First-principles data

compound	space group	system	functional	remark	result
bare (110) face of molybdenum	-	reaction MoCl5 → MoCl4* + Cl* at a full inhibitor layer of CF3COOH (bound by CF3COOH → C2OF3* + O* + ½ H2; 3.9 per nm²), lateral cell area 1.54 nm², under 10 Pa of gas	transition-state theory on optB88-vdW//r2SCAN+rVV10	not checked against measurements; a product has no bond to the surface, and might desorb; from a constrained structure, not a true saddle; the inhibitors move aside, over an unknown barrier; the product can fall back, so it assumes a further step that takes 1 s; with estimated vibrations	log10 of the net turnover frequency in s⁻¹ at 250 °C, neglecting competing reactions -0.2; log10 of the net turnover frequency in s⁻¹ at 400 °C, neglecting competing reactions -3.4; log10 of the net turnover frequency in s⁻¹ at 550 °C, neglecting competing reactions -5.3
MoO2Cl2 adsorbate on a hydroxylated monoclinic HfO2(001) surface with a bridging OH coverage of 7.6 per nm²	-	0.95 intact molecules per nm²	RPA@PBEsol//r2SCAN+rVV10	not checked against measurements	binding energy to the surface (negative if bound) -1.81 eV
α-cristobalite SiO2(101) slab bearing 4.9 single silanols (≡Si-OH) per square nanometer of surface	-	band of the rock of CH3 bonded to C (mixed with the skeletal bend at C bonded to three C and N; the 4th highest in wavenumber of 4 such; one mode per cell) at the reacting site after the step O-H* + Mo(NtBu)2(NMe2)2 → O-Mo(NtBu)2(NMe2)* + HNMe2, slab model with a cell area of 1.6 nm²	DFT (PBEsol)	not checked against measurements; the product may have lower forms; less sure, as it couples to atoms that were held	IIR per cell (E ⊥ surface) 0.6 km/mol
rutile-type IrO2	-	-	r2SCAN + Boltzmann transport	this method missed its lab check	phonon-limited electrical resistivity along a at 373 K 10.8 micro-ohm cm; phonon-limited electrical resistivity along c at 373 K 18.0 micro-ohm cm; direction-averaged phonon-limited resistivity at 373 K 12.5 micro-ohm cm
gas-phase reaction ReCp(CO)2(N2) → ReCp(CO)2 + N2	-	-	a collision-limit estimate on PBE0-D3(BJ)	not checked against measurements	log₁₀ of the upper-bound high-pressure-limit rate coefficient in s⁻¹ at 200 °C -0.2; log₁₀ of the upper-bound high-pressure-limit rate coefficient in s⁻¹ at 300 °C 2.9; log₁₀ of the upper-bound high-pressure-limit rate coefficient in s⁻¹ at 400 °C 5.0
adsorbate-free Ru (0001) facet	-	C atom (bonded to 2 H and 2 C; one of 2 alike) of intact adsorbed BuOH, surface coverage 0.99 nm⁻²	RPBE ΔSCF on r2SCAN+rVV10 geometries	its lab check passed, but had no case like this	C 1s core-electron binding energy (CEBE) from EF on a scale anchored to one measured line 284.61 eV
amorphous Ga-Zn-O with Ga:Zn = 5:1	-	Ga atom (bonded to 5 O; 3.57 Å from the defect) at an O vacancy holding one H (charge -1; as H on metal; the missing O was bonded to 3 Ga; nearest metals Ga at 1.5 Å, Ga at 1.7 Å, Ga at 1.9 Å, Ga at 3.3 Å and Ga at 3.5 Å)	DFT (r2SCAN)	such values missed their lab check; a learned potential made the glass; metals trap two of the electrons, and in HSE06 such forms are almost never as stable as charge +1	quadrupole interaction constant C_Q of the ⁷¹Ga nucleus -22.2 MHz; quadrupole asymmetry parameter η 0.17
O-site Cl dopant in amorphous InGaZnO (In/Ga/Zn = 1/3/6)	-	oxygen site, original nearest neighbors: Ga 1.83 Å, Zn 2.04 Å, In 2.13 Å	hybrid DFT (HSE06)	a learned potential made the glass; not checked against measurements; one site in one model	energy of reaction of ½Cl2 with the oxygen vacancy of charge 0 to give a filled site of charge +1 (Fermi level at the bottom of the conduction band, negative if energetically favourable) -2.47 eV; energy of reaction of ½Cl2 with the oxygen vacancy of charge +2 to give a filled site of charge +1 (Fermi level at the bottom of the conduction band, negative if energetically favourable) -2.43 eV
wurtzite AlN	P63mc	Sn on Al's site, charge -1, no free-carrier scattering, 1e20 defects/cm³	r2SCAN + T-matrix and Boltzmann transport	this method missed its lab check on dopants that give free carriers; the defect's scattering is probably a little low	average defect scattering rate of 2 THz phonons from the force-constant difference alone 4.6 ns⁻¹; average defect scattering rate of 3 THz phonons from the force-constant difference alone 85 ns⁻¹; average defect scattering rate of 4 THz phonons from the force-constant difference alone 350 ns⁻¹; average defect scattering rate of 6 THz phonons from the force-constant difference alone 89 ns⁻¹; average defect scattering rate of 8 THz phonons from the force-constant difference alone 120 ns⁻¹; average defect scattering rate of 12 THz phonons from the force-constant difference alone 120 ns⁻¹
melt-quenched amorphous InGaZnO4 (quench rate 270 K/ps)	-	O atom (bonded to 2 In and 1 Ga; 3.01 Å from the defect) at an O vacancy holding two H (charge 0; as two H on metals; the missing O was bonded to 2 In, 1 Ga and 1 Zn; nearest metals Ga at 1.8 Å, In at 2.2 Å, In at 2.3 Å, Zn at 2.3 Å and In at 3.6 Å)	DFT (r2SCAN)	such values missed their lab check; a learned potential made the glass	¹⁷O quadrupolar coupling constant C_Q 4.72 MHz; quadrupole asymmetry parameter η 0.75
bare (111) face of copper	-	reaction SiH2I2 → SiHI2* + H* at a full inhibitor layer of butanethiol (bound by BuSH → C4H9S* + ½ H2; 6.1 per nm²), lateral cell area 1.48 nm², under 10 Pa of gas	transition-state theory on rev-vdW-DF2//r2SCAN+rVV10	not checked against measurements; a higher saddle may lie on the way; an unconfirmed saddle; other bonds change too; the inhibitors move aside, over an unknown barrier; with estimated vibrations	Arrhenius activation energy at 400 °C, relative to the adsorbed state 2.44 eV; log10[k(400 °C)/s⁻¹] for the adsorbed precursor state reacting -4.1; log10(k_−1/s⁻¹) for the reverse step at 400 °C 10.4; log10 of the reaction probability at 400 °C -19.9
asymmetric 52.2° Σ75 (3 -4 0)/(2 -11 10) grain boundary of CsCl-type RuAl with interstitial oxygen	-	127 sites prescreened with a machine-learned potential, this one at rank 1 from the most stable, 0.75 solute atoms per square nanometre	LAK + Landauer transport	the same calculation in r2SCAN missed its lab check on pure metals' clean boundaries	solute-induced increase in specific grain boundary resistance 0.091 fΩ m²; specific resistance 1.50 fΩ m²; 1 − T̄ for electrons incident from the (3 -4 0) grain (T̄ = mean transmission probability) 67.0 %; 1 − T̄ for electrons incident from the (2 -11 10) grain (T̄ = mean transmission probability) 67.2 %; areal Landauer conductance 0.4460 ×10¹⁵ S/m²
Σ9 (221)[1-10] symmetric tilt grain boundary in bcc W	-	-	DFT (r2SCAN)	-	radius of the largest interstitial hole, to the nearest nucleus 2.18 Å
alpha-Al2O3	R-3c, no. 167	point defect Rh(Al), M_tot = 2 μ_B at q = +2, M_tot = 1 μ_B at q = +1	DD-r2SCAN	such values missed their lab check	emission linewidth at 0 K for electron capture by the +2 charge state 0.71 eV
Ge	Fd-3m, no. 227	Pt interstitial at an extrinsic (111) SF, net charge 0 e	r2SCAN (VASP)	not checked against measurements	minimum segregation energy over sites in or beside the fault (negative for attraction) -0.170 eV
anatase TiO2 with 2 Gd for Ti and 1 O vacancy in 8 formula units	-	lowest arrangement found, stress-free, space group P1	DFT (PBEsol)	not checked against measurements; the anatase cell is probably only metastable; the anatase cell is partly reconstructed	frequency of the lowest optical mode at Γ in the 23-atom cell without LO-TO splitting 60 cm-1; highest zone-centre optical phonon frequency in the 23-atom cell without LO-TO splitting 888 cm-1
gaseous RhI	-	name: rhodium monoiodide	ωB97M-V//ωB97X-D3(BJ)	the singlet is spin-contaminated, so the true gap is probably about twice this	E(singlet) − E(triplet) 0.30 eV
CoSi2	Fm-3m, no. 225	C1 (fluorite) structure, balanced biaxial tensile strain in (110), out-of-plane lattice spacing relaxed	DFT (r2SCAN)	past the first instability in r2SCAN	through-thickness strain at 14% equibiaxial strain -15.9 %; through-thickness strain at 14.5% equibiaxial strain -17.2 %; through-thickness strain at 15% equibiaxial strain -18.4 %; through-thickness strain at 16% equibiaxial strain -20.9 %
HfZrO4	Pc, no. 7	point defect Si(Hf), polar orthorhombic phase, Hf and Zr in alternate (001) planes, charge -1, spin 1/2, about C1 symmetry, nucleus: O with 1 Si at 1.67 Å, 1 Hf at 2.17 Å and 1 Zr at 2.24 Å, 1.67 Å from the atom with the most spin	PBEsol on HSE06 geometries	-	isotropic ¹⁷O hyperfine constant A_iso -63.4 MHz; axial component of the ¹⁷O hyperfine tensor, (A∥ − A_iso)/2 -9.79 MHz; spin density integrated over the atom's Voronoi cell 0.064 electrons
RhSn2	I4/mcm, no. 140	r2SCAN-relaxed structure	r2SCAN with spin–orbit coupling + Boltzmann transport with a constant relaxation time	the same calculation in r2SCAN missed its lab check on Hall coefficients for a constant mean free path	ordinary Hall coefficient R0 at 295 K in a weak field parallel to a (negative for electron-like carriers) 3.83 ×10⁻¹⁰ m³/C; normal Hall coefficient at 295 K in a weak magnetic field parallel to c (negative for n-type conduction) -0.269 ×10⁻¹⁰ m³/C; directionally averaged low-field Hall coefficient R0 at T = 295 K 2.47 ×10⁻¹⁰ m³/C
ZnMe2 adsorbed on Si(111), with one H on each top Si atom	-	0.87 intact molecules per nm²	r2SCAN+rVV10	not checked against measurements	binding energy to the surface (negative if bound) -0.25 eV
PbTiO3(001) thin-film capacitor (polar tetragonal P4mm phase) with Rh-terminated RhAl(001) electrodes at zero bias (short circuit)	-	ferroelectric thickness 17 cation layers, TiO2 terminal planes, CsCl-structure RhAl contacts strained to match the film, ideally abrupt interfaces, one domain	r2SCAN+rVV10	not checked against measurements; the electrode is strained by up to 7.8%; carriers spilled into the film in r2SCAN+rVV10, so barriers and fields reflect a pinned band edge, not the interface	out-of-plane internal field E_int in the film (positive if parallel to the polarization) -3.4 MV/cm
V_O in a-In-Ga-Zn-O (In:Ga:Zn = 1:1:4)	-	structure 6, 156 atoms per cell	HISS + transition-state theory with r2SCAN prefactors	a learned potential made the glass; not checked against measurements; corrected for the glass's own relaxation	trap-limited defect diffusivity at 100 °C as log10(D in cm²/s), EF at the CBM, trapping in charge state 0 -28.2; trap-limited defect diffusivity at 200 °C as log10(D in cm²/s), EF at the CBM, trapping in charge state 0 -22.7; trap-limited defect diffusivity at 300 °C as log10(D in cm²/s), EF at the CBM, trapping in charge state 0 -19.1; trap-limited defect diffusivity at 400 °C as log10(D in cm²/s), EF at the CBM, trapping in charge state 0 -16.5
the Σ59 (553)[1-10] symmetric tilt grain boundary in fcc Au	-	-	DFT (PBEsol)	the same calculation in r2SCAN missed its lab check	specific grain boundary energy 0.483 J/m2
atomic I adsorbed on Al-terminated θ-CuAl2(001)	-	-	RPBE//rev-vdW-DF2	the same calculation in rev-vdW-DF2 missed its lab check on binding energies	harmonic free energy of adsorption at 10 Pa and 200 °C -1.41 eV; harmonic free energy of adsorption at 10 Pa and 300 °C -1.21 eV; harmonic free energy of adsorption at 10 Pa and 400 °C -1.00 eV
monatomic boron adsorbed on the (110) facet of gamma-phase TiAl terminated by aluminum atoms	-	-	rev-vdW-DF2	-	Bader charge on the adsorbate (net) -1.95 e; work-function difference between the surface with and without the adsorbate, one adsorbate per 1.37 nm² 0.01 eV; maximum harmonic vibrational wavenumber of the adsorbate 570 cm-1
otherwise H-covered 4H-SiC(000-1) with bilayer steps	-	reaction C2H2(g) → C2H2* (addition to dangling bonds; one C atom bonds to each site) at an atom of a step's edge and a top atom bonded to it (bare Si and bare C), 2.62 nm² cell	HSE06-D3(BJ)//r2SCAN+rVV10	r2SCAN+rVV10 missed its lab check on barriers	Ea from the adsorbed state 0.18 eV; apparent activation energy (TS relative to the separated reactants) -0.28 eV; backward reaction barrier 2.74 eV; overall reaction barrier, maximum energy rise from any state to a subsequent state 0.18 eV